## gaseous PMe2(SiMe3), name: dimethyl(trimethylsilyl)phosphine
G0W0@ωB97X-D3(BJ)//ωB97X-D3(BJ) results
binding energy of the occupied level numbered 7 from the HOMO, degenerate sets counted once: 14.3 eV
binding energy of the occupied level numbered 8 from the HOMO, degenerate sets counted once: 14.6 eV
binding energy of the occupied level numbered 9 from the HOMO, degenerate sets counted once: 14.9 eV
binding energy of the occupied level numbered 10 from the HOMO, degenerate sets counted once: 15.4 eV
binding energy of the occupied level numbered 11 from the HOMO, degenerate sets counted once: 17.9 eV

## amorphous In-Zn oxide (In:Zn = 1:1), O atom (bonded to 2 In and 2 Zn; 3.07 Å from the defect) at interstitial H (charge -1; as a hydroxyl; nearest metals Zn at 2.5 Å, Zn at 2.7 Å, In at 2.8 Å, In at 2.8 Å and In at 3.0 Å)
r2SCAN results
remark: such values missed their lab check; a learned potential made the glass; it may ionize in a larger cell; metals trap two of the electrons, and in HSE06 such forms are almost never as stable as charge +1
¹⁷O quadrupolar coupling constant C_Q: -2.10 MHz
electric field gradient asymmetry parameter: 0.73

## amorphous GaZnO_x (Ga/Zn = 1/1), O atom (bonded to 2 Ga and 1 Zn; 3.72 Å from the defect) at interstitial H (charge +1; as a hydroxyl; nearest metals Ga at 2.4 Å, Zn at 2.6 Å, Ga at 2.7 Å, Zn at 2.9 Å and Ga at 3.1 Å)
r2SCAN results
remark: not checked against measurements; a learned potential made the glass; without the cell's charged background, about 0.2 eV higher per unit of positive charge; with the core hole its sign may differ
O 1s binding energy shift in the initial-state approximation, relative to the O mean in the pristine film: 0.09 eV
initial-state O 1s core-level binding energy shift relative to the same atom in the defect-free structure: 0.18 eV

## diamond cubic Si, defect pair of a S substitutional and a Te substitutional (S_Si–Te_Si), charge +1, spin 1/2, about Cs symmetry, nucleus: Si with 4 Si at 2.35 to 2.36 Å, 3.85 Å from the atom with the most spin, mean of 2 alike
DD-PBE0 on HSE06 geometries results
remark: probably depends on the cell's size; sensitive to the k-mesh
site spin magnetisation (Voronoi-cell integration): 0.008 electrons

## gas-phase dissociative ionization e⁻ + PtMe3(NH2) → PtMe3 + NH2⁺ + 2 e⁻
r2SCAN-D4//ωB97X-D3(BJ) results
remark: not checked against measurements
thermochemical onset at 0 K: 13.54 eV

## Pt2Al3 in P-3m1, N at a vacancy of Pt near Pt on Al's site, replacing one 1a Al atom
RPBE + defect scattering theory results
remark: not checked against measurements
orientationally averaged specific residual resistivity (dilute limit): 57.1 μΩ cm per at.%

## C in Fd-3m, interstitial N, net spin 1 μB at charge 0 and 0 μB at charge -1
r2SCAN results
remark: such values missed their lab check
emission linewidth at 0 K for electron capture by the 0 charge state: 0.17 eV
0 K emission peak width (FWHM) for capture of a VBM hole by the -1 charge state: 0.17 eV

## diamond-cubic Ge in Fd3̄m, no. 227, Sb–vacancy pair (Sb_Ge–V_Ge), at the measured lattice, charge -1, spin 1, about C3v symmetry, nucleus: Ge with 4 Ge at 2.45 to 2.50 Å, 2.5 Å from the atom with the most spin, mean of 6 alike
HSE06 results
remark: the ground state is unsure; probably depends on the cell's size; the isotropic part lacks core polarization
smallest-magnitude principal value of the ⁷³Ge hyperfine tensor: -4.66 MHz
⁷³Ge principal hyperfine coupling constant of intermediate magnitude: -5.04 MHz
largest-magnitude principal value of the ⁷³Ge hyperfine tensor: -9.39 MHz

## α-Al2O3 in R-3c, C on O's site next to Zr on Al's site, charge 0, spin 1/2, about C1 symmetry, nucleus: Zr with 5 O at 2.00 to 2.18 Å and 1 C at 2.04 Å, part of the defect, 2.04 Å from the atom with the most spin
r2SCAN on HSE06 geometries results
remark: the isotropic part lacks core polarization; in a test radical the isotropic part was over 25% off the all-electron value
⁹¹Zr dipolar hyperfine term T (A∥ = a_iso + 2T): -24.8 MHz

## amorphous In-Zn oxide (In:Zn = 1:3), Zn atom (bonded to 4 O; 3.62 Å from the defect) at an O vacancy (charge +2; the missing O was bonded to 1 In and 3 Zn; nearest metals Zn at 2.1 Å, Zn at 2.1 Å, In at 2.5 Å, Zn at 2.8 Å and In at 3.3 Å)
HSE06 on r2SCAN geometries results
remark: such values missed their lab check; a learned potential made the glass
⁶⁷Zn quadrupole coupling constant (C_Q): 26.7 MHz

## an O vacancy near the interface of orthorhombic Hf0.5Zr0.5O2(100) on amorphous Al2O3, 1.0 Å into the amorphous Al2O3 from interface 2, at a site bonded to 2 Al + 1 Zr
r2SCAN results
remark: one site in one model; a lower structure may be missing; the same calculation in HSE06 missed its lab check
Fermi energy, from the orthorhombic Hf₀.₅Zr₀.₅O₂ VBM, at which charge states +2 and +1 are equally stable: 2.54 eV

## otherwise adsorbate-free GaSb(110) surface, reaction CH3* + H* → CH4(g) (recombinative desorption) at two bonded surface atoms (Ga-CH3 and Sb-H), 1.58 nm² supercell
HSE06-D3(BJ)//r2SCAN+rVV10 results
remark: r2SCAN+rVV10 missed its lab check on barriers
energy barrier: 1.43 eV
barrier for the back reaction of the adsorbed products: 1.94 eV

## reaction MoO₂Cl₂* → MoO₂Cl* + Cl* on Si-terminated Mo₃Si(110) precovered with 7.4 CH₃ per nm², supercell area of 1.35 nm²
harmonic transition-state theory on optB88-vdW//rev-vdW-DF2 results
remark: the same calculation in rev-vdW-DF2 missed its lab check on clean surfaces' barriers; the surface itself rearranges; the layer rearranges into a higher form than its reference, and a lower one may exist; the layer has a lower arrangement that the search missed; the saddle has no imaginary mode on a rigid slab; may be too fast, as any rise to the separated fragments isn't counted
200 °C forward rate constant, log10(k/s⁻¹): 4.8
300 °C forward rate constant, log10(k/s⁻¹): 6.1
400 °C forward rate constant, log10(k/s⁻¹): 7.1

## amorphous Ga-Zn oxide (Ga:Zn = 1:5), O atom (bonded to 1 Ga and 3 Zn; 3.53 Å from the defect) at an O vacancy with one H 2.3 Å away (charge -1; as H on metal; the missing O was bonded to 1 Ga and 3 Zn; the metals nearest to the vacant site are Zn at 1.3 Å, Ga at 1.5 Å, Zn at 2.0 Å, Zn at 2.4 Å and Zn at 3.5 Å)
r2SCAN results
remark: such values missed their lab check; a learned potential made the glass; metals trap two of the electrons, and in HSE06 such forms are almost never as stable as charge +1
¹⁷O quadrupolar coupling constant C_Q: 1.89 MHz
electric field gradient asymmetry parameter: 0.12

## zinc blende ZnSe in F4̄3m, no. 216, Bi-on-Zn substitution (Bi_Zn)
DD-RSH-CAM results
remark: a charge may not be stable; a further charge may be stable; a lower state may be missing
highest thermodynamically stable charge state: 2 e

## zirconium segregated at the Cu(111)∥C-terminated 3C-SiC(1̄1̄1̄) coincidence interface, substitution at the most compressed Cu site, coverage one solute per 0.72 nm², 13 and 9 surface cells matched, relative rotation 13.9°, SiC strained -1.4% and -1.4%
r2SCAN results
remark: not checked against measurements; an idealized interface, with no sites tried inside the SiC
segregation energy from substitutional solution in bulk copper (negative when the solute is bound): -0.43 eV

## amorphous InGaZnO_x (In/Ga/Zn molar ratio 5/1/3), Ga atom (bonded to 5 O; to 4 O without the defect; 3.36 Å from the defect) at an O vacancy with one H 2.5 Å away (charge -1; as H on metal; the missing O was bonded to 2 In, 1 Ga and 1 Zn; the metals nearest to the vacant site are In at 1.8 Å, In at 1.9 Å, In at 2.7 Å, In at 3.3 Å and Ga at 3.6 Å)
r2SCAN results
remark: not checked against measurements; a learned potential made the glass; it may ionize in a larger cell; metals trap two of the electrons, and in HSE06 such forms are almost never as stable as charge +1; without the cell's charged background, about 0.2 eV higher per unit of positive charge; with the core hole its sign may differ
Ga 1s binding energy shift in the initial-state approximation, relative to the Ga mean in the pristine film: -0.31 eV
initial-state Ga 1s core-level binding energy shift relative to the same atom in the defect-free structure: -0.40 eV

## aqueous-phase acidic hydrolysis of the silicon–nitrogen bond by H₃O⁺ in silicon nitride modeled as the SiF₃-N(SiH₃)₂ cluster, 1 additional explicit water molecule(s), etchant 1 mol/L, associative pathway
r2SCAN-D4/SMD//B3LYP-D4 results
remark: this method missed its lab check; the change with temperature is unreliable; with so few waters the barrier may be far off; ωB97M-V's Si-N barriers are far below those from measured etch rates
lg(k/s⁻¹) per bond from Eyring theory at 80 °C and c(etchant) = 1 mol/L: -2.2
lg(k/s⁻¹) per bond from Eyring theory at 160 °C and c(etchant) = 1 mol/L: -0.8

## second intermediate in the aqueous cleavage of the Si-N bond of Si(OSiH3)3-NHSiH3 (a cluster model of silicon oxynitride) by water (helped by NH3), 3 further explicit waters, etchant at 1 mol/L, associative path; at this point: adduct
B3LYP-D4/C-PCM results
length of the Si–N bond to the leaving group: 1.736 Å

## cubic GaAs in F4̄3m, no. 216, Ga vacancy at the As core of the Lomer dislocation, Burgers vector 1/2⟨110⟩, line along ⟨110⟩, glide plane (001), core structure: 5/7 ring, one defect per 16.0 Å of line
HSE06 on r2SCAN geometries results
remark: the same calculation in r2SCAN missed its lab check in Si; includes the potential of a charged line, which depends on the cell; the crystal between the cell's cores is strongly sheared
binding energy to the dislocation (positive = attractive) at a Fermi level 0.28 eV above the VBM: 1.66 eV
binding energy to the dislocation (positive = attractive) at a Fermi level 0.69 eV above the VBM: 2.02 eV

## the reaction TiCpCl3* + H* → TiCl3* + CpH* on Si/Ti-terminated C54-TiSi2(131) (axes a < b < c)
harmonic transition-state theory on RPBE//rev-vdW-DF2 results
remark: the saddle is only one stage's, and another may be higher; DFT didn't follow the whole path
log10 of the forward rate constant in s⁻¹ at 200 °C, per site at unit coverages: -7.2
log10 of the forward rate constant in s⁻¹ at 300 °C, per site at unit coverages: -3.8
log10 of the forward rate constant in s⁻¹ at 400 °C, per site at unit coverages: -1.4
log10 of the reverse rate constant in s⁻¹ at 300 °C, per site at unit coverages: -11.1

## the gas-phase oxidative addition NiCl2 + GeH4 → NiH(GeH3)Cl2
PW6B95-D3(BJ)//ωB97X-D3(BJ) results
remark: the same calculation in ωB97M-V missed its lab check on transition metals' reaction enthalpies; spin-contaminated; a species has a lower, rearranged form
enthalpy of reaction at 298 K: 144.7 kJ mol⁻¹

## a free-standing (211) film of 5 cation layers cut from antipolar orthorhombic (Pbca) ZrO2, indexed on a 10.1 × 5.3 × 5.1 Å cell, at +3% biaxial strain, bare
one-shot HSE06 on r2SCAN+rVV10 orbitals and geometries results
remark: not checked against measurements; it may have no barrier to the lower form; only metastable
specific surface energy (mean of both faces, relative to the equally strained crystal): 1.17 J/m2
E − E_bulk(monoclinic P21/c, unstrained): 481.0 meV per cation

## an N vacancy with added 2 F near the interface of Si3N4 on the polar faces of GaN, 1.4 Å into the amorphous Si3N4 from interface 2, the N face, (000-1), of GaN against Si3N4
HSE06 results
remark: one site in one model
net spin moment, q = +1: 0.00 μB